First-principles data

1. scheelite-type barium tungsten oxide, under +1.2% shear between [110] and [001]: PET-OMat-S (machine-learned potential) E(ε) − E(0) 0.198 meV per atom, σ_shear 0.289 GPa
2. Cd3MgS3Se [No. 156], (0001) biaxial strain, ε = -1.2%: WC E(ε) − E(0) 1.952 meV per atom, mean biaxial stress (tension positive) -1.044 GPa
3. Ti3ReNi2 [P4/mmm], +1.5% uniaxial strain along [100]: MACE-MPA-0 (machine-learned potential) E(ε) − E(0) 1.555 meV per atom, longitudinal stress in uniaxial tension (+) or compression (−) 2.364 GPa
4. orthorhombic diantimony triselenide [No. 62], biaxially strained by -3% in the (100) plane, cell otherwise fixed: r2SCAN+D3(BJ) E(ε) − E(0) 15.13 meV per atom, mean biaxial stress (tension positive) -3.172 GPa
5. InAlSb2 (indium aluminum antimonide) [No. 160], +0.8% axial strain in the [11-20] direction: DFT (r2SCAN) E(ε) − E(0) 0.456 meV per atom, longitudinal stress in uniaxial tension (+) or compression (−) 0.563 GPa
6. Hf-Ir-Cu compound HfIrCu [No. 63], (010) biaxial strain, ε = -1.6%: PET-OMat-S (machine-learned potential) E(ε) − E(0) 6.898 meV per atom, mean biaxial stress (tension positive) -4.378 GPa
7. Mn-Fe-Al compound Mn2FeAl3 [No. 123], under +6.75% shear between [001] and [110]: SevenNet-0 (machine-learned potential) E(ε) − E(0) 18.36 meV per atom, σ_shear 7.038 GPa
8. ZnAl2Se4 [P-42m], +0.75% uniaxial strain along [110]: r2SCAN+rVV10 E(ε) − E(0) 0.381 meV per atom, longitudinal stress in uniaxial tension (+) or compression (−) 0.688 GPa
9. YWN3 (yttrium tungsten nitride) [No. 161], -1% axial strain in the [11-20] direction: DFT (r2SCAN) E(ε) − E(0) 0.467 meV per atom, longitudinal stress in uniaxial tension (+) or compression (−) -1.560 GPa
10. BeZn3Te4 (beryllium zinc telluride) [No. 215], (001) biaxial strain, ε = -3%: MACE-MPA-0 (machine-learned potential) E(ε) − E(0) 10.47 meV per atom, mean biaxial stress (tension positive) -2.044 GPa
11. Al2CO [P-4m2], -1% biaxial strain in the (001) plane: DFT (PBEsol) E(ε) − E(0) 1.561 meV per atom, mean biaxial stress (tension positive) -2.208 GPa
12. Mn-Ni compound MnNi5 [No. 65], under +2.25% shear between [100] and [010]: HISS (remark: doubtful) E(ε) − E(0) -28.50 meV per atom, σ_shear -0.570 GPa
13. BeHF [No. 24], (100) biaxial strain, ε = -2%: DFT (r2SCAN) E(ε) − E(0) 1.868 meV per atom, mean biaxial stress (tension positive) -1.484 GPa
14. CdMgSeS [No. 25], (001) biaxial strain, ε = -1.5%: DFT (PBEsol) E(ε) − E(0) 4.291 meV per atom, mean biaxial stress (tension positive) -2.197 GPa
15. Li7TaO6 [R3], +2.4% uniaxial strain along [0001], other dimensions held: PET-MAD-S 1.6+D3(BJ) (machine-learned potential) E(ε) − E(0) 3.109 meV per atom, longitudinal stress in uniaxial tension (+) or compression (−) 4.506 GPa
16. RbBeCl3 (rubidium beryllium chloride) [No. 36], +1.6% axial strain in the [001] direction: DFT (r2SCAN) E(ε) − E(0) 0.739 meV per atom, longitudinal stress in uniaxial tension (+) or compression (−) 0.542 GPa
17. monoclinic AgCNS, under +3% shear between [010] and [100]: DFT (PBEsol) E(ε) − E(0) 0.840 meV per atom, σ_shear 0.514 GPa
18. Ti3Mo2Si2C7 [R3m], -2.25% biaxial strain in the (0001) plane: SevenNet-0 (machine-learned potential) E(ε) − E(0) 8.051 meV per atom, mean biaxial stress (tension positive) -4.873 GPa
19. LaCu2InO4 [P-3m1], +3% biaxial strain in the (0001) plane, other dimensions held: DFT (r2SCAN) E(ε) − E(0) 18.98 meV per atom, mean biaxial stress (tension positive) 5.928 GPa
20. Li-Ag-Cu compound Li5AgCu4 [No. 65], -2.25% strain along the [100] axis, no transverse cell relaxation: MACE-MPA-0 (machine-learned potential) E(ε) − E(0) 1.336 meV per atom, longitudinal stress in uniaxial tension (+) or compression (−) -1.361 GPa
21. hafnium zirconate [No. 59], under +0.75% shear between [010] and [100]: DFT (PBEsol) E(ε) − E(0) 0.336 meV per atom, σ_shear 1.304 GPa
22. Ge2Sn2S3Se [No. 160], under +1.12% shear between [1-100] and [0001]: DFT (r2SCAN) (remark: doubtful: it relaxed to a cell whose proportions differ from the given one's by over 8%) E(ε) − E(0) 0.234 meV per atom, σ_shear 0.287 GPa
23. cadmoselite (cadmium(II) selenide), (11-20) biaxial strain, ε = -0.5%: vdW-DF2 E(ε) − E(0) 0.373 meV per atom, mean biaxial stress (tension positive) -0.275 GPa
24. Sr2Ba2P2O [No. 139], (001) biaxial strain, ε = +2%: SevenNet-0+D3(BJ) (machine-learned potential) E(ε) − E(0) 6.914 meV per atom, mean biaxial stress (tension positive) 1.980 GPa